DFT results

According to PBEsol, YRe2SiC [Cmcm] has a volume of 15 Å³/atom.
According to PBEsol, orthorhombic CdMgO4Zn2 [Amm2] has a formation energy of -1.6 eV/atom.
According to HSE03, a neutral vacancy on the strontium sublattice (7-fold site) in orthorhombic S4SnSr2 [Ama2] (supercell of 28 atoms) has a theoretical widest gap near the Fermi level of 2.380 eV and a theoretical gap between filled and empty levels of 2.380 eV.
According to PBEsol, Cl substituting for Se in cubic CoSe2 [Pa-3] (12.5% Cl) has a density of states within about 0.4 eV of the Fermi level of 0.702 states/eV per atom, a spin polarisation near the Fermi level of 0.39 %, a net spin moment of the cell of 2.094 μB and a largest spin moment on one atom of 0.521 μB.